{"compound": "PtHfSi(001) slab", "space_group": "Pnma", "system": "t_film = 7.5 Å", "method": "vdW-DF2", "remark": "doubtful: it includes the strain energy of another functional's geometry", "surface energy [J/m²]": 1.8}
{"compound": "Ga4In2SeS5", "system": "V_S (q = 0) (site 1 of 5) in a sheet, cell size N_atoms = 36", "method": "r²SCAN+D3(BJ)-ATM", "remark": "doubtful", "ionization potential [eV]": 5.7}
{"compound": "NbTaAsP", "space_group": "Imm2", "method": "MACE-MPA-0 (machine-learned potential)", "formation energy [eV per atom]": -0.7}
{"compound": "Ga6TaY(100) slab", "space_group": "I4mm", "system": "t_film = 8.0 Å", "method": "DFT-r2SCAN", "remark": "doubtful: it includes the strain energy of another functional's geometry", "surface energy [J/m²]": 1.1}
{"compound": "CuAg2", "system": "slab model of the (0001) surface, thickness ≈ 13 Å, indexed as {111} in the underlying cubic cell, Mg substituted for the outermost Ag", "method": "DFT-PBEsol", "density of states within about 0.2 eV of the Fermi level [states/eV per atom]": 0.372}
{"compound": "InScO3(0001) slab", "space_group": "R-3", "system": "t_film = 14.2 Å", "method": "DFT (LDA)", "ionization potential [eV]": 6.5}
{"compound": "fct PtFe(101) slab", "system": "t_film = 6.5 Å", "method": "DFT-PBE", "work function [eV]": 5.0}
{"compound": "Nb2SrBaO6", "space_group": "I4/mmm", "method": "DFT-PBE", "density of states within about 0.4 eV of the Fermi level [states/eV per atom]": 0.232}
{"compound": "TiSrO3", "space_group": "Pm", "method": "B3LYP", "computed widest gap near the Fermi level [eV]": 3.625, "computed gap between filled and empty levels [eV]": 3.625, "measured": "TiSrO3 (cubic perovskite, Pm-3m): band gap = 3.25 eV"}
{"compound": "W8Ti2ZrHf", "space_group": "P3m1", "system": "Nb_Ti (next to 1 Hf, 3 Ti and 12 W), x_Nb = 16.7%", "method": "DFT-r2SCAN", "density of states within about 0.4 eV of the Fermi level [states/eV per atom]": 0.501}
{"compound": "Mo4W(100) slab", "space_group": "C2/m", "system": "t_film = 6.5 Å", "method": "BLYP", "remark": "doubtful: it includes the strain energy of another functional's geometry", "surface energy [J/m²]": 2.4}
{"compound": "Mo2WNb2(0001) slab", "space_group": "R-3m", "system": "t_film = 13.8 Å", "method": "DFT-PBEsol", "work function [eV]": 4.0}
{"compound": "NbLuSe4", "space_group": "P-6m2", "system": "Ti_Nb, -1% (0001) epitaxial strain, dopant fraction 1/4", "method": "PBE+D3(BJ)", "lattice constant a [Å]": 3.492, "lattice constant c [Å]": 13.02, "mean distance from the doped site to its 6 nearest neighbours [Å]": 2.596, "change in volume per atom [%]": -0.202}
{"compound": "orthorhombic PtSi(001) slab", "system": "t_film = 5.9 Å", "method": "rev-vdW-DF2", "work function [eV]": 4.9, "measured": "PtSi (Pnma): work function = 5.4 eV (300 K)"}
{"compound": "GeSi7", "space_group": "Pm", "system": "P_Si (site 6 of 14), x_P = 7.14%", "method": "GFN1-xTB (tight binding)", "computed widest gap near the Fermi level [eV]": 0.265, "computed gap between filled and empty levels [eV]": 0.000}
{"compound": "Zr3S4Se2", "space_group": "C2/m", "method": "PBE+D3(BJ)", "remark": "doubtful", "mean electron effective mass [electron masses]": 0.52}
{"compound": "cubic ZrN", "method": "AM05", "density of states within about 0.4 eV of the Fermi level [states/eV per atom]": 0.321}
{"compound": "NiFe2", "system": "slab model of the (10-10) surface, slab thickness ca. 10 Å, Miller indices {211} referred to the underlying cubic lattice", "method": "RPBE", "density of states within about 0.2 eV of the Fermi level [states/eV per atom]": 1.040, "spin polarisation near the Fermi level [%]": -67.19, "largest spin moment on one atom [μB]": 3.011}
{"compound": "tetradymite-type Bi2Te2Se", "space_group": "R-3m", "system": "sheet, 3 layers", "method": "PBE+D3", "electron affinity [eV]": 4.6}
{"compound": "SnGeO4", "space_group": "I41md", "method": "MACE-MPA-0 (machine-learned potential)", "formation energy [eV per atom]": -1.8}
{"compound": "NaH", "space_group": "I4/mmm", "system": "V_Na (q = 0), 32-atom supercell at +1% (001) epitaxial strain", "method": "DFT (LDA)", "computed widest gap near the Fermi level [eV]": 3.017, "computed gap between filled and empty levels [eV]": 0.000}
{"compound": "Cr2TiS4", "space_group": "C2/m", "system": "(001) surface, 5.3 Å film", "method": "r²SCAN+rVV10", "density of states within about 0.2 eV of the Fermi level [states/eV per atom]": 0.406, "spin polarisation near the Fermi level [%]": 71.63, "largest spin moment on one atom [μB]": 2.675}
{"compound": "HfZrNbN3", "space_group": "P21/m", "system": "(100) surface, 5.6 Å film", "method": "DFT-PBE", "computed band gap [eV]": 0.0}
{"compound": "GeHfO4", "space_group": "Cmmm", "method": "DFT-PBE", "lattice constant a [Å]": 6.549, "lattice constant b [Å]": 6.692, "lattice constant c [Å]": 3.070, "density [g/cm³]": 7.779, "mean distance to the nearest neighbour [Å]": 1.952, "shortest distance between two atoms [Å]": 1.905}
{"compound": "TaPbPCl", "space_group": "P3m1", "system": "sheet, 1 layer", "method": "DFT (LDA)", "remark": "doubtful", "density of states within about 0.2 eV of the Fermi level [states/eV per atom]": 0.352}
{"compound": "YGd", "space_group": "P-6m2", "method": "WC", "density of states within about 0.4 eV of the Fermi level [states/eV per atom]": 1.916, "spin polarisation near the Fermi level [%]": -19.97, "largest spin moment on one atom [μB]": 7.171}
{"compound": "Hg4SeS3", "space_group": "P-43m", "method": "Stillinger-Weber (force field)", "energy of mixing from HgS and HgSe in the F-43m structure [meV/atom]": 2.910}
{"compound": "ZnMgO2(001) slab", "space_group": "I41/amd", "system": "t_film = 4.3 Å", "method": "PBE0@PBE", "ionization potential [eV]": 6.3}
{"compound": "GaInP2(11-20) slab", "space_group": "P3m1", "system": "t_film = 6.0 Å", "method": "DFT-PBEsol", "surface energy [J/m²]": 0.7}
{"compound": "GaIn2As3(100) slab", "space_group": "I-4m2", "system": "t_film = 6.3 Å", "method": "DFT-PBEsol", "surface energy [J/m²]": 0.6}
{"compound": "low quartz (SiO2)", "system": "(0001)-oriented surface, t_film = 9.2 Å", "method": "PBEsol+D3(BJ)", "ionization potential [eV]": 8.4, "measured": "SiO2 (amorphous): ionisation energy = 9.4 eV"}
{"compound": "GaBP2", "space_group": "R3m", "system": "(11-20) surface, 3.5 Å film", "method": "DFT-r2SCAN", "surface energy [J/m²]": 0.6}